Q: What does DFT (PBEsol) give for the band of the O-H stretch of weakly hydrogen-bonded OH bonded to Si (the lower in wavenumber of 2 such; 2 modes per cell) at the reacting site before the step O-H* + SiMe3(NMe2) → O-SiMe3* + HNMe2 on hydroxylated (101) face of α-cristobalite SiO$_2$ with 4.9 OH nm⁻² present as single silanols (1.6 nm² cell) (remark: such values missed their lab check in r2SCAN+rVV10)?
A: The intensity-weighted ⟨ν̃_harm⟩ is 3492 cm⁻¹.